Computed values

- Y2AlSi2 (C2/m), neutral Si vacancy, 35-atom cell, from the pure elements: DFT (PBE) E_form 1.87 eV
- alpha-cristobalite SiO2 (P43212), neutral Si vacancy, 24-atom cell, Si-rich: SevenNet-l3i5 (machine-learned potential) E_form 15.84 eV
- SnGeO4 (Cmmm, no. 65), (1 0 0)-oriented surface, 12.9 Å slab: DFT (PBE) (remark: doubtful: it includes the strain energy of another functional's geometry) E_surf 1.00 J/m^2
- rhombohedral In2O3, neutral In monovacancy (V_In), O-rich environment, 30 atoms per supercell: PBEsol+D3 (remark: doubtful: it includes the strain energy of another functional's geometry) E_form 4.84 eV
- Ag2ZnSnO4 (C2/m, no. 12): DFT (PBE) lowest Γ-point phonon frequency excluding acoustic modes (imaginary reported as negative) 64.72 1/cm
- 2H-TaS2 (P63/mmc, no. 194), nanosheet, 5 ML: DFT (r2SCAN) mean density of states in a window of roughly ±0.2 eV centred on E_F 0.722 states/eV per atom
- WSSe (Cm, no. 8), nanosheet, 2 ML: optB86b-vdW (remark: doubtful) ionization potential (IP) 5.42 eV
- Mg3Bi (Pm-3m), (111) surface, 10.5 Å film: DFT (PBEsol) vacuum work function 3.69 eV